{"compound": "AlSb", "space_group": "F-43m", "system": "P on Al's site, neutral, 1e20 defects/cm³", "method": "r²SCAN + T-matrix and Boltzmann transport", "remark": "this method missed its lab check", "reduction of the lattice thermal conductivity at 300 K [%]": 69, "added thermal resistivity at 300 K [m K/kW]": 35}
{"compound": "zinc-blende GeSi", "space_group": "F-43m", "system": "Ni on Ge's site, ordered model, neutral, 1e20 defects/cm³", "method": "r²SCAN + T-matrix and Boltzmann transport", "remark": "this method missed its lab check; rough, as its electronic state depends on the k-points; the real, disordered material conducts heat much less well", "reduction of the lattice thermal conductivity at 300 K [%]": 81, "added thermal resistivity at 300 K [m K/kW]": 33}
{"compound": "B1 MgO", "system": "Cd at the Mg position (Cd_Mg), neutral, defect concentration 1 × 10²⁰ cm⁻³", "method": "r²SCAN + T-matrix and Boltzmann transport", "remark": "this method missed its lab check", "reduction of the lattice thermal conductivity at 300 K [%]": 24, "added thermal resistivity at 300 K [m K/kW]": 5.9}
{"compound": "C", "space_group": "Fd-3m", "system": "Ru on C's site, neutral, 1e20 defects/cm³", "method": "HSE06 (partly with r²SCAN force constants) + T-matrix and Boltzmann transport", "remark": "the same calculation in r2SCAN missed its lab check; from a small supercell, whose images affect the defect strongly", "reduction of the lattice thermal conductivity at 300 K [%]": 78, "added thermal resistivity at 300 K [m K/kW]": 1.3}